Formula & Symmetry & System & Functional & Result \\
\hline
RhCuAl & Imma & at 12 GPa & revPBE & near-Fermi-level density of states (DOS, window half-width ≈ 0.2 eV) 0.430 states/eV per atom \\
monoclinic GaAlO3 & No. 12 & -0.8% [100] uniaxial strain & PBEsol & hole effective mass (harmonic mean over directions) 4.020 m0; strain energy 0.326 meV per atom; longitudinal stress in uniaxial tension (+) or compression (−) -1.288 GPa \\